DFT results

| compound | symmetry | case | functional | electron work function [eV] |
|---|---|---|---|---|
| BiCaRh (010) surface | Pnma | 9.3 Å thick film | TM | 3.60 |
| Ga<sub>2</sub>MoNb<sub>2</sub> (101) surface | P4/mbm | 6.2 Å thick film | DFT-HSE06 | 3.86 |
| Cr<sub>7</sub>V (100) surface | I4/mmm | 10.0 Å thick film | DFT-r2SCAN | 4.85 |
| AsAuBi<sub>2</sub> | - | thin film exposing the (11-20) face, roughly 10 angstroms thick, using the ordered phase's crystallographic axes | vdW-DF3-opt1 | 4.53 |
| AgAl<sub>3</sub>Cu (10-10) surface | P-3m1 | 11.0 Å thick film | DFT-HSE06 | 4.50 |
| AlO<sub>4</sub>Sr<sub>2</sub> (001) surface | I4/mmm | 6.2 Å thick film | DFT-r2SCAN | 4.19 |
| AlLa<sub>2</sub>Si (010) surface | P2<sub>1</sub>/m | 12.2 Å thick film | DFT-HSE06 | 2.94 |
| B<sub>3</sub>TaTi (001) surface | Cmcm | 7.7 Å thick film | DFT-HSE06 | 4.31 |
| AlHf<sub>2</sub>Si<sub>2</sub> (100) surface | Immm | 7.7 Å thick film | HISS | 4.36 |
| NbW<sub>4</sub> (110) surface | C2/m | 12.7 Å thick film | optB88-vdW | 4.67 |
| La<sub>2</sub>NTe (100) surface | P4/nmm | 9.4 Å thick film | WC | 1.79 |
| CaCo2As2 | P4/nmm | (100) surface, 6.1 Å film | DFT-PBEsol | 3.98 |
| Ge<sub>3</sub>Ru<sub>4</sub>Ti (100) surface | I4/mmm | 4.2 Å thick film | DFT-HSE06 | 4.69 |
| Nb<sub>4</sub>RuV (101) surface | P4/mmm | 9.0 Å thick film | DFT-PBEsol | 3.65 |
| Nb<sub>2</sub>S<sub>8</sub>SnTi | C2 | two-dimensional (2D) nanosheet, 1 monolayer | DFT (LDA) | 5.63 |
| ordered Sc<sub>0.25</sub>In<sub>0.25</sub>Al<sub>0.5</sub>N (010) surface | C2/m | 7.6 Å thick film | DFT (LDA) | 4.51 |